Nb₂ZrSi₂C₅ (P3m1) was studied in PET-OMat-S (machine-learned potential), where its cell volume per atom equals 13.3 Å^3/atom. Mn8Ge (I4/mmm) was studied in BEEF-vdW, where its formation energy per atom equals 0.03 eV atom⁻¹.